- FePS3 (C2/m), +2.25% biaxial strain in the (001) plane: rVV10 magnetization M 0.8 μ_B/atom
- As5EuNi9 (P63/mmc): PBE+U magnetization M 0.5 μ_B/atom